Calculated properties

With r2SCAN+rVV10, we obtain for FeH3C4PO4 [No. 9] a hole mass (along b) of 12 m_e and a hole mass (at 2° from the normal to the bc plane) of 49 m_e.

Calculations on CaBi6O4(AsO4)4 [P-1] with DFT-r2SCAN yield a hole mass (at 14° from [101]) of 3.9 m_e, a hole mass (at 11° from [110]) of 7.4 m_e and a hole mass (at 10° from [1−1−1]) of 13 m_e.

With r2SCAN+rVV10, we obtain for NaCaScBr6 [No. 163] a hole mass (in the ab plane) of 8.1 m_e and a hole mass (along c) of 0.77 m_e.

With r2SCAN+rVV10, we obtain for CaSn4Te5 [No. 139] a hole mass (in the ab plane) of 0.050 m_e and a hole mass (along c) of 0.24 m_e.

With DFT-r2SCAN, we obtain for BiInV2O8 [P-3m1] a hole mass (in the ab plane) of 7.5 m_e and a hole mass (along c) of 0.99 m_e.

Calculations on Li(N2H4)(BH4) [No. 9] with r2SCAN+rVV10 yield a hole mass (along a) of 3.6 m_e and a hole mass (along b) of 8.4 m_e.

Calculations on Rb2Er2ZrS6 [C2/m] with r2SCAN+rVV10 yield a hole mass (along b) of 0.54 m_e, a hole mass (along a) of 0.56 m_e and a hole mass (normal to the ab plane) of 21 m_e.

With DFT-r2SCAN, we obtain for CsSeF6 [No. 166] a hole mass (in the ab plane) of 35 m_e.

With r2SCAN+rVV10, we obtain for NaAgGaCl5 [No. 15] a hole mass (at 9° from [101]) of 7.8 m_e, a hole mass (along b) of 13 m_e and a hole mass (at 9° from [10−1]) of 26 m_e.

Calculations on aluminum monoxycarbide (Al2CO) [No. 122] with DFT-r2SCAN yield a hole mass (in the ab plane) of 1.8 m_e and a hole mass (along c) of 1.1 m_e.

Calculations on Sn5Se4 [No. 14] with r2SCAN+rVV10 yield a hole mass (at 18° from a) of 0.29 m_e, a hole mass (along b) of 0.31 m_e and a hole mass (at 18° from the normal to the ab plane) of 0.43 m_e.

Calculations on Sr2CeNpP4 [No. 10] with r2SCAN+rVV10 yield a hole mass (along a) of 0.55 m_e, a hole mass (along b) of 1.9 m_e and a hole mass (normal to the ab plane) of 2.0 m_e.

Calculations on RaDyAgTe3 [No. 63] with r2SCAN+rVV10 yield a hole mass (along a) of 0.25 m_e, a hole mass (along c) of 0.64 m_e and a hole mass (along b) of 0.83 m_e.

With DFT-r2SCAN, we obtain for zinc oxide (ZnO) [No. 186] a hole mass (in the ab plane) of 2.0 m_e and a hole mass (along c) of 2.7 m_e. Experimentally, ZnO (wurtzite, P63mc) has a hole mass of 0.59 m_e (in the basal plane, B valence band) and a hole mass of 0.59 m_e (along c, B valence band).

With r2SCAN+rVV10, we obtain for Li2SnCl6 [No. 162] a hole mass (in the ab plane) of 10 m_e and a hole mass (along c) of 1.4 m_e.

With DFT-r2SCAN, we obtain for LiBrO4·H2O [No. 15] a hole mass (along b) of 3.0 m_e.

Calculations on Ba2BrF3 [No. 164] with DFT-r2SCAN yield a hole mass (in the ab plane) of 2.4 m_e.

With DFT-r2SCAN, we obtain for Rb4ThMo4O16 [No. 15] a hole mass (along b) of 13 m_e and a hole mass (at 2° from c) of 15 m_e.

Calculations on Tl3CuMn2Cl8 [No. 164] with r2SCAN+U+rVV10 yield a hole mass (in the ab plane) of 5.3 m_e.

Calculations on Cs3SrNi2F9 [No. 164] with r2SCAN+U yield a hole mass (in the ab plane) of 22 m_e.

With r2SCAN+rVV10, we obtain for RbLiPb2Br6 [No. 146] a hole mass (in the ab plane) of 0.72 m_e and a hole mass (along c) of 0.64 m_e.

Calculations on SrSb2S4 [No. 14] with r2SCAN+rVV10 yield a hole mass (at 4° from a) of 1.1 m_e, a hole mass (along b) of 2.1 m_e and a hole mass (at 4° from the normal to the ab plane) of 11 m_e.

With DFT-r2SCAN, we obtain for Ba3PdAl10O20 [No. 12] a hole mass (along c) of 1.4 m_e.

With r2SCAN+rVV10, we obtain for C16H14N4O3S [No. 2] a hole mass (at 13° from [110]) of 10 m_e and a hole mass (at 9° from [1−10]) of 14 m_e.